Computed values

With r2SCAN, we obtain for LaRhSi (P2<sub>1</sub>3, No. 198) a ΔH<sub>f</sub> of -1.1 eV atom⁻¹.

Calculations on a random solid solution of Cu<sub>0.083</sub>Ni<sub>0.917</sub>Nb<sub>2</sub>O<sub>6</sub> (Pbcn, No. 60) with r2SCAN+U yield a ΔH<sub>f</sub> of -2.6 eV atom⁻¹.

With r2SCAN, we obtain for a random alloy of Cu2Cd0.25Fe0.75GeSe4 (I-42m) a ΔH<sub>f</sub> of -0.3 eV atom⁻¹.

With r2SCAN, we obtain for Sr2YRuO6 (P21/c) a ΔH<sub>f</sub> of -2.7 eV atom⁻¹.

Calculations on a random alloy of Ni0.938Cr0.062O (Fm-3m) with r2SCAN+U yield a ΔH<sub>f</sub> of -1.2 eV atom⁻¹.

Calculations on a random alloy of Al2.5Ru1.5C3 (R-3m) with r2SCAN yield a ΔH<sub>f</sub> of 0.2 eV atom⁻¹.

With r2SCAN+rVV10, we obtain for BaSrZn (P4/nmm) a ΔH<sub>f</sub> of -0.1 eV atom⁻¹.

With r2SCAN, we obtain for Ca<sub>5</sub>AgO<sub>6</sub> (C2/m, No. 12) a ΔH<sub>f</sub> of -2.7 eV atom⁻¹.

Calculations on Tl<sub>2</sub>SnSeS (P2<sub>1</sub>/m, No. 11) with r2SCAN+rVV10 yield a ΔH<sub>f</sub> of -0.5 eV atom⁻¹.

Calculations on GaF3 (R-3c) with r2SCAN yield a ΔH<sub>f</sub> of -2.9 eV atom⁻¹. As measured, GaF3 (R-3c) has a formation enthalpy of -1163 kJ/mol (hexagonal).

With r2SCAN+U, we obtain for a random solid solution of LaTi<sub>0.375</sub>V<sub>0.625</sub>O<sub>3</sub> (P2<sub>1</sub>/c, No. 14) a ΔH<sub>f</sub> of -3.4 eV atom⁻¹.

With r2SCAN, we obtain for a random alloy of Co0.5Cu1.5MnSn (Fm-3m) a ΔH<sub>f</sub> of 0.0 eV atom⁻¹.

Calculations on a random alloy of La2NiPt0.75Mn0.25O6 (P21/c) with r2SCAN+U yield a ΔH<sub>f</sub> of -2.6 eV atom⁻¹.

With r2SCAN, we obtain for a random solid solution of Ti<sub>0.75</sub>Cr<sub>0.25</sub>B<sub>2</sub> (P6/mmm, No. 191) a ΔH<sub>f</sub> of -0.9 eV atom⁻¹.

With r2SCAN, we obtain for Mg<sub>3</sub>MoN<sub>4</sub> (Pmn2<sub>1</sub>, No. 31) a ΔH<sub>f</sub> of -1.0 eV atom⁻¹.

Calculations on a random solid solution of Ca<sub>0.743</sub>Pb<sub>0.257</sub>Te (Fm-3m, No. 225) with r2SCAN+rVV10 yield a ΔH<sub>f</sub> of -1.5 eV atom⁻¹.

With r2SCAN, we obtain for white tin (tin) a ΔH<sub>f</sub> of 0.1 eV atom⁻¹. Measurements on Sn (grey tin, Fd-3m) find a formation enthalpy of -2.09 kJ/mol (298 K, relative to white tin).

Calculations on a random solid solution of Sr<sub>0.267</sub>Ba<sub>0.733</sub>S<sub>3</sub> (P-42<sub>1</sub>m, No. 113) with r2SCAN+rVV10 yield a ΔH<sub>f</sub> of -1.3 eV atom⁻¹.

Calculations on Sr<sub>3</sub>YRhO<sub>6</sub> (R-3c, No. 167) with r2SCAN yield a ΔH<sub>f</sub> of -2.8 eV atom⁻¹.

With r2SCAN+rVV10, we obtain for a random alloy of Pb0.945Sn0.055S (Fm-3m) a ΔH<sub>f</sub> of -0.7 eV atom⁻¹.

Calculations on Al<sub>5</sub>C<sub>3</sub>N (P6<sub>3</sub>mc, No. 186) with r2SCAN yield a ΔH<sub>f</sub> of -0.5 eV atom⁻¹.

With r2SCAN+rVV10, we obtain for Sr3Ni (Cmcm) a ΔH<sub>f</sub> of 0.1 eV atom⁻¹.

With r2SCAN+rVV10, we obtain for a random solid solution of V<sub>0.067</sub>Hg<sub>0.933</sub>Se (F-43m, No. 216) a ΔH<sub>f</sub> of -0.3 eV atom⁻¹.

With r2SCAN, we obtain for HP3-silicon disulfide a ΔH<sub>f</sub> of -0.7 eV atom⁻¹. In experiments on SiS2 (Ibam), the formation enthalpy is -250.6 kJ/mol, or -0.8658 eV/atom (298 K).